First-principles data

[PBE0-D3(BJ) on r2SCAN+rVV10 geometries] Si27C18O45H54 supercell representing low-k OSG (SiCOH) with 2 terminal methyls per 3 Si, reaction Si-O + H2 → Si-H + H-O of one molecule with one Si-O bond, attack at the Si of one SiO3C1 unit, 1.64 Å bond taken as typical, leaving O shared by 2 Si with a bridging angle of 134° (remark: not checked against measurements; the glass is a bond-switching model): relative energy ΔE of the reactant complex (free gas + empty glass = 0) = -0.11 eV
[rev-vdW-DF2 on r2SCAN+rVV10 geometries] Si36N22C28H54 model of a-SiCN:H at 39 at% H, reaction Si-H + HF → Si-F + H2 of one molecule with one Si-H bond, H bound to 1 Si is displaced from Si with 1 H and 3 N ligands, at a single representative 1.47 Å bond (remark: not checked against measurements; the glass is a bond-switching model): relative energy ΔE of the reactant complex (free gas + empty glass = 0) = -0.43 eV
[r2SCAN+rVV10] amorphous SiC:H with a hydrogen content of 42 at.% (simulation cell Si40C44H60), reaction Si-H + HCl → Si-Cl + H2 of one molecule with one Si-H bond, for a single site chosen for its low-energy transition state, bond length 1.49 Å, the Si under attack bound to 1 H and 3 C and the departing H to 1 Si (remark: not checked against measurements; the glass is a bond-switching model): relative energy ΔE of the reactant complex (free gas + empty glass = 0) = -0.18 eV
[r2SCAN+rVV10] BPSG with an atomic ratio B:P:Si = 3:2:14 (modeled as Si28B6P4O75), reaction P-O + NH3 → P-NH2 + H-O of one molecule with one P-O bond, at a representative 1.56 Å P–O bond, attacked P coordinated by 4 O, leaving O by 1 P and 1 Si, P–O–Si angle 151° (remark: not checked against measurements; the glass is a bond-switching model): relative energy ΔE of the reactant complex (free gas + empty glass = 0) = -0.36 eV